Calculations on C on N's site in BN (P63mc) with the study of a defect in DD-RSH-CAM (with r2SCAN+rVV10's lattice and size correction) yield a donor level below the CBM (DD-RSH-CAM) of 7.00 eV, a defect acceptor level above the VBM (DD-RSH-CAM) of 1.40 eV and a DD-RSH-CAM energy separation between the deepest defect level and the nearer of the VBM and CBM of 1.40 eV.

With the study of a defect in DD-RSH-CAM (with r2SCAN+rVV10's lattice and size correction), we obtain for H at an interstitial site in B3 beryllium telluride a donor level below the CBM (DD-RSH-CAM) of 1.86 eV, a defect acceptor level above the VBM (DD-RSH-CAM) of 1.05 eV, a DD-RSH-CAM energy separation between the deepest defect level and the nearer of the VBM and CBM of 1.05 eV and a DD-RSH-CAM formation energy of H_i⁺ at the VBM referenced to H2 gas of 1.40 eV.